DFT results

PBEsol predicts that a (010) slab of AgCaSb [Pnma] (9.1 Å thick film) has an electron affinity χ of 3.34 eV.
PBEsol gives Fe4Ni5 [Immm] (remark: without LO-TO splitting) an ω_max(Γ) of 320 1/cm.
HISS gives a (110) slab of LiNaSe2Zn [C2/m] (15.2 Å thick film) an electron affinity χ of 2.88 eV.
PBEsol gives a (100) slab of Fe10Si [C2/m] (9.9 Å thick film) a net magnetization of 2.11 μ_B/atom.
r2SCAN gives Al3Cu4GaIr4Zr4 [P-43m] an atomic volume of 15.5 Å3/atom.
AK13 predicts that Ge substituting for Ga (site 2 of 2) in In5Ga2P7 [R3m] (1 in 6) (remark: doubtful: the moment doesn't fit the electron count, so bands are partly filled on this k-mesh) has a theoretical maximum bandgap in the neighbourhood of the Fermi energy of 0.476 eV and a theoretical E_LUMO − E_HOMO of 0.000 eV.
PBEsol predicts that a (11-20) slab of CuGa2Ni3Zr2 [P3m1] (6.1 Å thick film) has a surface energy per unit area of 2.09 J/m².
rSCAN predicts that Ga2PbSiV8 [I4/mmm] has a N(E) within ~0.4 eV of E_F of 0.705 states/eV per atom.
HSE12s predicts that a substitutional cobalt impurity at the ruthenium site (Co_Ru) in Ga3PtRu2 [P4/mmm] (1 out of 8) has a N(E) within ~0.4 eV of E_F of 0.225 states/eV per atom.
PBEsol+DMFT predicts that a neutral vacant tungsten site (Va_W) (site 3 of 3) in S7SeVW3 [P3m1] (calculated in a cell of 36 atoms) has a highest long-lived on-site d-electron moment in the paramagnetic (PM) phase of 0.476 Bohr magnetons and a max. instantaneous d moment of 1.815 Bohr magnetons.
r2SCAN predicts that a substitutional platinum impurity at the silicon site (Pt_Si) in stannite Cu2SiTe4Zn [I-42m] (1 out of 4) has a length of lattice vector a of 6.012 angstrom, a unit-cell edge length c of 11.74 angstrom, a ⟨d_NN⟩ (dopant site, 4-fold coordination) of 2.582 angstrom and a ΔV/V (per-atom volumes) of -0.206 %.
SevenNet-0 (machine-learned potential) gives the (11-20) surface of SrHOBr [P63mc] (6.2 Å film) a surface energy per unit area of 0.36 J/m².
HSE12 gives a neutral vacant sulfur site (Va_S) (next to 3 In and 1 Sn) in In4MnS8Sn [R3m] (calculated in a cell of 28 atoms) (remark: not the ground state; doubtful: the run may have ended in a false, metastable or unconverged electronic or spin state) a cell spin magnetic moment of 7.757 Bohr magnetons.
PBEsol gives a (001) slab of AlGa2Sr [Pnma] (5.7 Å thick film) a N(E) within ~0.2 eV of E_F of 0.465 states/eV per atom.
LDA gives a (010) surface slab of CrMo (~11 Å thick ({110} of the parent cubic lattice), outermost Cr replaced by Ti) a vacuum work function of 4.97 eV.
PBEsol predicts that Ag3Co3Ni2 [Cmmm] has a bulk modulus B of 175 GPa.
HSE06 predicts that a two-dimensional (2D) nanosheet of scandium oxybromide has an electron affinity χ of 3.32 eV.
r2SCAN gives C substituting for Ge in HfTi9Ge6 [P312] (1 in 12) a N(E) within ~0.4 eV of E_F of 0.680 states/eV per atom.
HSE06+D3 gives BiIn2Sb3Te9 [Cm] a length of lattice vector a of 20.66 angstrom, a lattice parameter b of 4.268 angstrom, a unit-cell edge length c of 14.08 angstrom, a mass per unit volume of 6.714 g/cm3, an average nearest-neighbor distance of 2.966 angstrom and a β (conventional cell) of 128.9 °.
r2SCAN+rVV10 predicts that a substitutional oxygen impurity at the nitrogen site (O_N) in Ba4FN2 [R-3m] (1 out of 8) (remark: doubtful: it includes the strain energy of another functional's geometry) has a substitution energy E_sub of -3.62 eV.
MACE-MPA-0 (machine-learned potential) predicts that the (110) surface of Hf2Zr2NbN5 [I4mm] (6.7 Å film) has a surface energy per unit area of 1.35 J/m².
PBEsol predicts that As2La2O2RuZr [P-4m2] has an atomic volume of 18.9 Å3/atom.
r2SCAN gives InNa4ScSe8Y2 [C2/m] a directional harmonic mean hole mass ⟨1/m_h*⟩⁻¹ of 0.432 m_e and a ΔH_mix relative to Na2YScSe4 (P2/m) and Na2YInSe4 (P2/m) of 4.186 meV/atom.
MACE-MPA-0 (machine-learned potential) predicts that In3Mg4 [Immm] has a Voigt–Reuss–Hill shear modulus of 11.93 GPa, a VRH Young's modulus of 32.35 GPa, a Poisson's ratio (Voigt–Reuss–Hill average) of 0.355, a polycrystalline longitudinal elastic wave velocity v_l of 3.450 km s⁻¹, a speed of sound (shear waves, polycrystal) of 1.636 km s⁻¹ and a θ_D from the mean sound velocity of 191.3 K.